Calculated properties

C4CoLiO4 (#215), B substituting for C (B_C), 25% B
functional: r²SCAN
net magnetic moment of the simulation cell (spin only): 1 Bohr magnetons
maximum local spin moment: 0.514 Bohr magnetons

BaYMnS4 (P21/m), Ca substituting for Ba, 1 in 4
functional: HSE03
net magnetic moment of the simulation cell (spin only): 16 Bohr magnetons
maximum local spin moment: 3.690 Bohr magnetons

RaB2SnO6 (R-3), N substituting for O, 1 in 18
functional: rMS-RPBEl
net magnetic moment of the simulation cell (spin only): 1 Bohr magnetons
maximum local spin moment: 0.579 Bohr magnetons

Bi2Ge3O9 (#176), Cd substituting for Bi (Cd_Bi), 1 in 4
functional: PBEsol
remark: doubtful: the moment doesn't fit the electron count, so bands are partly filled on this k-mesh
net magnetic moment of the simulation cell (spin only): 0.778 Bohr magnetons
maximum local spin moment: 0.118 Bohr magnetons

Cs2Tl3Br5 (C2/m), Zn substituting for Tl (6-fold site), 1 in 9
functional: PBEsol
net magnetic moment of the simulation cell (spin only): 1 Bohr magnetons
maximum local spin moment: 0.124 Bohr magnetons

InO6SbSr2 (#12), neutral Sr vacancy (V_Sr), 30-atom cell
functional: DSH
net magnetic moment of the simulation cell (spin only): 2 Bohr magnetons

scheelite-type BaWO4 (I41/a), Sc substituting for Ba, 1 in 8
functional: PBEsol
remark: doubtful: the cell isn't fully relaxed
net magnetic moment of the simulation cell (spin only): 1 Bohr magnetons
maximum local spin moment: 0.181 Bohr magnetons

SSiU (#129), neutral Si vacancy (V_Si), 24-atom cell
functional: HISS
net magnetic moment of the simulation cell (spin only): 17 Bohr magnetons
maximum local spin moment: 1.880 Bohr magnetons

BC7K8 (#21), close pair
functional: PBEsol
net magnetic moment of the simulation cell (spin only): 2 Bohr magnetons
maximum local spin moment: 0.291 Bohr magnetons
pair interaction energy E_int (negative values indicate attraction): -0.799 eV

ordered HfSnS3.5Se0.5 (#6), Bi substituting for Sn (Bi_Sn) (next to 4 S and 2 Se), 1 in 4
functional: SOGGA11
remark: doubtful
net magnetic moment of the simulation cell (spin only): 0.000 Bohr magnetons
maximum local spin moment: 0.000 Bohr magnetons

Cs2Li2Se4Th (#12), neutral Se vacancy (V_Se) (4-fold site), 27-atom cell
functional: PBEsol
remark: doubtful
net magnetic moment of the simulation cell (spin only): 0.333 Bohr magnetons
maximum local spin moment: 0.029 Bohr magnetons

AsCsZn (#12), Si substituting for As (Si_As), 1 in 12
functional: r²SCAN
remark: doubtful
net magnetic moment of the simulation cell (spin only): 0.333 Bohr magnetons
maximum local spin moment: 0.040 Bohr magnetons

LaYO3 (P-6m2), neutral Y vacancy, 30-atom cell
functional: MS-PBEl
net magnetic moment of the simulation cell (spin only): 3 Bohr magnetons
maximum local spin moment: 0.214 Bohr magnetons

Sc5In3N8 (Pmmm), neutral In vacancy (site 3 of 3), 32-atom cell
functional: N12
remark: doubtful: the moment doesn't fit the electron count, so bands are partly filled on this k-mesh
net magnetic moment of the simulation cell (spin only): 2.79 Bohr magnetons
maximum local spin moment: 0.328 Bohr magnetons

demicheleite-(Cl) (BiClS), Mg substituting for Bi (Mg_Bi), 25% Mg
functional: r²SCAN+D3(BJ)
net magnetic moment of the simulation cell (spin only): 1 Bohr magnetons
maximum local spin moment: 0.402 Bohr magnetons

Ag3NbS4 (P-43m), Zn substituting for Ag, 1 in 12
functional: WC
remark: doubtful
net magnetic moment of the simulation cell (spin only): 0.156 Bohr magnetons
maximum local spin moment: 0.053 Bohr magnetons